Computed values

Formula & Symmetry & Functional & Result \\
\hline
At2Br & C2 & r2SCAN+rVV10 & main component V$_{zz}$ of the EFG tensor at Br -39.7 ×10²¹ V/m²; EFG asymmetry parameter η at the Br site 0.96; Br quadrupolar coupling magnitude 296 MHz; maximum bromine nuclear quadrupole resonance (NQR) frequency 169 MHz \\
monoclinic Ir$_3$Te$_4$Se$_2$ & C2/m, #12 & r2SCAN & main component V$_{zz}$ of the EFG tensor at Se 5.07 ×10²¹ V/m²; EFG asymmetry parameter η at the Se site 0.72 \\
orthorhombic TaRu$_3$P$_2$ & Pmc2$_1$, #26 & r2SCAN & main component V$_{zz}$ of the EFG tensor at Ta -15.6 ×10²¹ V/m²; EFG asymmetry parameter η at the Ta site 0.28; Ta quadrupolar coupling magnitude 1196 MHz; maximum tantalum nuclear quadrupole resonance (NQR) frequency 254 MHz \\
orthorhombic Co$_5$NiGa$_6$ & Cmmm, #65 & r2SCAN & main component V$_{zz}$ of the EFG tensor at Ni -1.38 ×10²¹ V/m²; EFG asymmetry parameter η at the Ni site 0.20; Ni quadrupolar coupling magnitude 5.39 MHz; maximum nickel nuclear quadrupole resonance (NQR) frequency 2.71 MHz \\
orthorhombic Ba$_2$CuAl & Amm2, #38 & r2SCAN & main component V$_{zz}$ of the EFG tensor at Cu -3.78 ×10²¹ V/m²; EFG asymmetry parameter η at the Cu site 0.14; Cu quadrupolar coupling magnitude 20.1 MHz; maximum copper nuclear quadrupole resonance (NQR) frequency 10.1 MHz; main component V$_{zz}$ of the EFG tensor at Al -2.13 ×10²¹ V/m²; EFG asymmetry parameter η at the Al site 0.35 \\
monoclinic Ca$_2$Mg$_3$Ir$_2$Ga & Cm, #8 & r2SCAN & main component V$_{zz}$ of the EFG tensor at Ga 7.57 ×10²¹ V/m²; EFG asymmetry parameter η at the Ga site 0.35; Ga quadrupolar coupling magnitude 31.3 MHz; maximum gallium nuclear quadrupole resonance (NQR) frequency 16.0 MHz \\
Mn3Pt4Cu & Pmmm & r2SCAN & main component V$_{zz}$ of the EFG tensor at Cu -1.50 ×10²¹ V/m²; EFG asymmetry parameter η at the Cu site 0.42; Cu quadrupolar coupling magnitude 7.97 MHz; maximum copper nuclear quadrupole resonance (NQR) frequency 4.10 MHz \\
Ni2Fe3P6TeO24 & R3 & r2SCAN+U & main component V$_{zz}$ of the EFG tensor at Te -7.25 ×10²¹ V/m²; EFG asymmetry parameter η at the Te site 0.00 \\
orthorhombic Ba$_2$Pt$_8$As & Amm2, #38 & r2SCAN & main component V$_{zz}$ of the EFG tensor at Ba 5.22 ×10²¹ V/m²; EFG asymmetry parameter η at the Ba site 0.62; Ba quadrupolar coupling magnitude 29.8 MHz; maximum barium nuclear quadrupole resonance (NQR) frequency 15.8 MHz; main component V$_{zz}$ of the EFG tensor at As 3.95 ×10²¹ V/m²; EFG asymmetry parameter η at the As site 0.27 \\
orthorhombic Yb$_3$Pd & Pnma, #62 & r2SCAN & main component V$_{zz}$ of the EFG tensor at Pd 5.51 ×10²¹ V/m²; EFG asymmetry parameter η at the Pd site 0.32; Pd quadrupolar coupling magnitude 88.0 MHz; maximum palladium nuclear quadrupole resonance (NQR) frequency 25.9 MHz \\
Au4InSn12 & Im-3 & r2SCAN & main component V$_{zz}$ of the EFG tensor at In 0.00 ×10²¹ V/m²; main component V$_{zz}$ of the EFG tensor at Sn 2.26 ×10²¹ V/m²; EFG asymmetry parameter η at the Sn site 0.11 \\
orthorhombic TiIrSi & Pnma, #62 & r2SCAN & main component V$_{zz}$ of the EFG tensor at Ti -1.79 ×10²¹ V/m²; EFG asymmetry parameter η at the Ti site 0.40; Ti quadrupolar coupling magnitude 10.7 MHz; maximum titanium nuclear quadrupole resonance (NQR) frequency 2.25 MHz; main component V$_{zz}$ of the EFG tensor at Si 1.42 ×10²¹ V/m²; EFG asymmetry parameter η at the Si site 0.28 \\
monoclinic Ba$_3$ZrV$_2$O$_9$ & C2, #5 & r2SCAN+U & main component V$_{zz}$ of the EFG tensor at Zr -3.28 ×10²¹ V/m²; EFG asymmetry parameter η at the Zr site 0.47; Zr quadrupolar coupling magnitude 14.0 MHz; maximum zirconium nuclear quadrupole resonance (NQR) frequency 4.03 MHz; main component V$_{zz}$ of the EFG tensor at V -2.82 ×10²¹ V/m²; EFG asymmetry parameter η at the V site 0.26 \\
orthorhombic Sr$_2$Pd$_5$As$_4$ & Fmmm, #69 & r2SCAN & main component V$_{zz}$ of the EFG tensor at Sr 3.95 ×10²¹ V/m²; EFG asymmetry parameter η at the Sr site 0.27; Sr quadrupolar coupling magnitude 29.2 MHz; maximum strontium nuclear quadrupole resonance (NQR) frequency 4.83 MHz; main component V$_{zz}$ of the EFG tensor at As -5.60 ×10²¹ V/m²; EFG asymmetry parameter η at the As site 0.92 \\
monoclinic Be$_2$PtBr$_8$ & C2/m, #12 & r2SCAN+rVV10 & main component V$_{zz}$ of the EFG tensor at Be -0.32 ×10²¹ V/m²; EFG asymmetry parameter η at the Be site 0.21; Be quadrupolar coupling magnitude 0.408 MHz; maximum beryllium nuclear quadrupole resonance (NQR) frequency 0.206 MHz \\
tetragonal Ti$_8$Zn & I4/mmm, #139 & r2SCAN & main component V$_{zz}$ of the EFG tensor at Zn -1.59 ×10²¹ V/m²; EFG asymmetry parameter η at the Zn site 0.05; Zn quadrupolar coupling magnitude 4.69 MHz; maximum zinc nuclear quadrupole resonance (NQR) frequency 1.41 MHz \\
trigonal AgBiTeO$_6$ & P$\bar{3}$1c, #163 & r2SCAN & main component V$_{zz}$ of the EFG tensor at Ag -1.98 ×10²¹ V/m²; EFG asymmetry parameter η at the Ag site 0.00; main component V$_{zz}$ of the EFG tensor at Bi 20.2 ×10²¹ V/m²; EFG asymmetry parameter η at the Bi site 0.00; Bi quadrupolar coupling magnitude 206 MHz; maximum bismuth nuclear quadrupole resonance (NQR) frequency 34.4 MHz \\
La3AuGa3Ge2 & P-62m & r2SCAN & main component V$_{zz}$ of the EFG tensor at La 5.40 ×10²¹ V/m²; EFG asymmetry parameter η at the La site 0.45; La quadrupolar coupling magnitude 26.9 MHz; maximum lanthanum nuclear quadrupole resonance (NQR) frequency 5.64 MHz; main component V$_{zz}$ of the EFG tensor at Ga -4.02 ×10²¹ V/m²; EFG asymmetry parameter η at the Ga site 0.61 \\
La2Rh2Pd & Immm & r2SCAN & main component V$_{zz}$ of the EFG tensor at Pd 10.3 ×10²¹ V/m²; EFG asymmetry parameter η at the Pd site 0.67; Pd quadrupolar coupling magnitude 164 MHz; maximum palladium nuclear quadrupole resonance (NQR) frequency 45.8 MHz \\
orthorhombic EuAlF$_5$ & Immm, #71 & r2SCAN & main component V$_{zz}$ of the EFG tensor at Eu 10.7 ×10²¹ V/m²; EFG asymmetry parameter η at the Eu site 0.77; Eu quadrupolar coupling magnitude 234 MHz; maximum europium nuclear quadrupole resonance (NQR) frequency 64.5 MHz; main component V$_{zz}$ of the EFG tensor at Al -2.38 ×10²¹ V/m²; EFG asymmetry parameter η at the Al site 0.92 \\
Ba3GeSe5 & Pnma & r2SCAN+rVV10 & main component V$_{zz}$ of the EFG tensor at Ge 0.80 ×10²¹ V/m²; EFG asymmetry parameter η at the Ge site 0.29; Ge quadrupolar coupling magnitude 3.77 MHz; maximum germanium nuclear quadrupole resonance (NQR) frequency 0.624 MHz \\
K7BaLu2B15O30 & R32 & r2SCAN & main component V$_{zz}$ of the EFG tensor at Ba -28.9 ×10²¹ V/m²; EFG asymmetry parameter η at the Ba site 0.00; Ba quadrupolar coupling magnitude 165 MHz; maximum barium nuclear quadrupole resonance (NQR) frequency 82.4 MHz; main component V$_{zz}$ of the EFG tensor at Lu -6.28 ×10²¹ V/m²; EFG asymmetry parameter η at the Lu site 0.00 \\
trigonal LaScNpO$_6$ & P$\bar{3}$1c, #163 & r2SCAN+U & main component V$_{zz}$ of the EFG tensor at La -1.38 ×10²¹ V/m²; EFG asymmetry parameter η at the La site 0.00; La quadrupolar coupling magnitude 6.85 MHz; maximum lanthanum nuclear quadrupole resonance (NQR) frequency 1.47 MHz; main component V$_{zz}$ of the EFG tensor at Sc 1.88 ×10²¹ V/m²; EFG asymmetry parameter η at the Sc site 0.00 \\
tetragonal CaIrAl$_6$ & P4/mmm, #123 & r2SCAN & main component V$_{zz}$ of the EFG tensor at Ca 2.29 ×10²¹ V/m²; EFG asymmetry parameter η at the Ca site 0.00; Ca quadrupolar coupling magnitude 2.25 MHz; maximum calcium nuclear quadrupole resonance (NQR) frequency 0.483 MHz \\
rhombohedral RbIn$_2$NpBr$_6$ & R3, #146 & r2SCAN+U & main component V$_{zz}$ of the EFG tensor at Rb 1.98 ×10²¹ V/m²; EFG asymmetry parameter η at the Rb site 0.00; Rb quadrupolar coupling magnitude 6.39 MHz; maximum rubidium nuclear quadrupole resonance (NQR) frequency 3.19 MHz \\
monoclinic Ta$_2$Cr$_4$Al$_3$C$_3$ & C2/c, #15 & r2SCAN & main component V$_{zz}$ of the EFG tensor at Ta -2.36 ×10²¹ V/m²; EFG asymmetry parameter η at the Ta site 0.58; Ta quadrupolar coupling magnitude 181 MHz; maximum tantalum nuclear quadrupole resonance (NQR) frequency 37.4 MHz \\
Ni(NH2SO3)2·4H2O & P-1 & r2SCAN+U+rVV10 & main component V$_{zz}$ of the EFG tensor at N -6.59 ×10²¹ V/m²; EFG asymmetry parameter η at the N site 0.60; N quadrupolar coupling magnitude 3.26 MHz; maximum nitrogen nuclear quadrupole resonance (NQR) frequency 2.93 MHz; main component V$_{zz}$ of the EFG tensor at Ni 1.78 ×10²¹ V/m²; EFG asymmetry parameter η at the Ni site 0.91 \\
YMg2Ni2 & I4/mmm & r2SCAN & main component V$_{zz}$ of the EFG tensor at Y 7.36 ×10²¹ V/m²; EFG asymmetry parameter η at the Y site 0.00; main component V$_{zz}$ of the EFG tensor at Mg -0.32 ×10²¹ V/m²; EFG asymmetry parameter η at the Mg site 0.00; Mg quadrupolar coupling magnitude 1.55 MHz; maximum magnesium nuclear quadrupole resonance (NQR) frequency 0.465 MHz \\
tetragonal Ba$_2$CoRhO$_6$ & I4/mmm, #139 & r2SCAN+U & main component V$_{zz}$ of the EFG tensor at Ba 0.78 ×10²¹ V/m²; EFG asymmetry parameter η at the Ba site 0.00; Ba quadrupolar coupling magnitude 4.44 MHz; maximum barium nuclear quadrupole resonance (NQR) frequency 2.22 MHz; main component V$_{zz}$ of the EFG tensor at Co 9.95 ×10²¹ V/m²; EFG asymmetry parameter η at the Co site 0.00 \\
rhombohedral NaBa$_3$TaO$_6$ & R$\bar{3}$c, #167 & r2SCAN & main component V$_{zz}$ of the EFG tensor at Na -1.69 ×10²¹ V/m²; EFG asymmetry parameter η at the Na site 0.00; Na quadrupolar coupling magnitude 4.25 MHz; maximum sodium nuclear quadrupole resonance (NQR) frequency 2.12 MHz; main component V$_{zz}$ of the EFG tensor at Ba -12.4 ×10²¹ V/m²; EFG asymmetry parameter η at the Ba site 0.59 \\
orthorhombic C$_4$H$_8$N$_2$O$_4$ & Pbca, #61 & r2SCAN+rVV10 & main component V$_{zz}$ of the EFG tensor at N -6.48 ×10²¹ V/m²; EFG asymmetry parameter η at the N site 0.38; N quadrupolar coupling magnitude 3.20 MHz; maximum nitrogen nuclear quadrupole resonance (NQR) frequency 2.71 MHz \\
orthorhombic NH$_4$PbI$_3$ & Pnma, #62 & r2SCAN+rVV10 & main component V$_{zz}$ of the EFG tensor at N -0.143 ×10²¹ V/m²; EFG asymmetry parameter η at the N site 0.81; N quadrupolar coupling magnitude 0.071 MHz; maximum nitrogen nuclear quadrupole resonance (NQR) frequency 0.067 MHz; main component V$_{zz}$ of the EFG tensor at Pb -6.44 ×10²¹ V/m²; EFG asymmetry parameter η at the Pb site 0.69 \\